compound & symmetry & functional & result & experiment \\
\hline
tetragonal Mg₂RhPdSb₂ & P4̄m2 & r²SCAN & density 6.81 g/cc; formation energy with respect to competing phases 14 meV/atom; cohesive energy per atom 3.63 eV atom⁻¹; DOS at the Fermi level 0.49 per eV per atom & - \\
K7Li8Sb3 & P-3m1 & r²SCAN & density 1.65 g/cc; formation energy with respect to competing phases 24 meV/atom; cohesive energy per atom 1.92 eV atom⁻¹; DOS at the Fermi level 0.29 per eV per atom & - \\
LaHgBi2 & P4/nmm & r²SCAN & density 10.52 g/cc; formation energy with respect to competing phases 41 meV/atom; DOS at the Fermi level 0.61 per eV per atom & - \\
tetragonal Cd₂SeCl₂ & I4̄m2 & r2SCAN+D4 & density 4.49 g/cc & - \\
CaHf2Se4 & P2/m & r2SCAN+rVV10 & density 7.06 g/cc; formation energy with respect to competing phases 66 meV/atom; cohesive energy per atom 5.43 eV atom⁻¹; DOS at the Fermi level 0.37 per eV per atom & - \\
Na3SbO4 & P2/c & r²SCAN & density 4.36 g/cc; formation energy with respect to competing phases -95 meV/atom; cohesive energy per atom 3.97 eV atom⁻¹ & - \\
trigonal MgBeIn₂Te₅ & P3m1 & r²SCAN & density 5.15 g/cc; formation energy with respect to competing phases 75 meV/atom; cohesive energy per atom 2.93 eV atom⁻¹ & - \\
hexagonal FeNiAs & P6̄2m & r²SCAN & density 8.14 g/cc; DOS at the Fermi level 0.38 per eV per atom & - \\
tetragonal BaMg₄Ge₃ & P4/mmm & r²SCAN & density 4.01 g/cc; formation energy with respect to competing phases -7 meV/atom; cohesive energy per atom 3.05 eV atom⁻¹; DOS at the Fermi level 0.07 per eV per atom & - \\
orthorhombic TaMoS₄ & Pmma & rev-vdW-DF2 & density 6.01 g/cc; formation energy with respect to competing phases 11 meV/atom; DOS at the Fermi level 0.46 per eV per atom & - \\
orthorhombic Zn(OH)Br & Pna2₁ & r2SCAN+rVV10 & density 3.95 g/cc; formation energy with respect to competing phases 46 meV/atom; cohesive energy per atom 3.26 eV atom⁻¹ & - \\
TbNi2H6 & P4/mmm & r²SCAN & density 6.09 g/cc; formation energy with respect to competing phases 140 meV/atom; DOS at the Fermi level 0.22 per eV per atom & - \\
CrVO4-type gallium phosphate & - & r2SCAN+D4 & density 4.48 g/cc; formation energy with respect to competing phases 13 meV/atom & GaPO4 (trigonal, P3121): density 3.567 g/cm³ \\
cotunnite-type strontium chloride & Pnma & r2SCAN+rVV10 & density 3.47 g/cc; formation energy with respect to competing phases -278 meV/atom; cohesive energy per atom 4.45 eV atom⁻¹ & SrCl2 (Fm-3m): cohesive energy 4.23 eV per atom (heats of formation); SrCl2 (fluorite, Fm-3m): density 3.052 g/cm³ (300 K, X-ray density) \\
cubic calcium hexaboride (CaB₆) & Pm3̄m & r²SCAN & density 2.46 g/cc; formation energy with respect to competing phases -143 meV/atom; cohesive energy per atom 6.06 eV atom⁻¹; DOS at the Fermi level 0.02 per eV per atom & density 2.49 g/cm³ (cubic) \\
trigonal Pb₄Al₂O₇ & P3̄m1 & r²SCAN & density 8.00 g/cc; formation energy with respect to competing phases 61 meV/atom; cohesive energy per atom 4.93 eV atom⁻¹ & - \\